We ran r²SCAN on Rh2AlPb (P6_3/mmc, no. 194) and found that its bulk modulus K is 141 GPa.
When Ba3SrTa2O9 (P-3m1) (no spin) is calculated with GGA-PBE, the bulk modulus K is 89 GPa.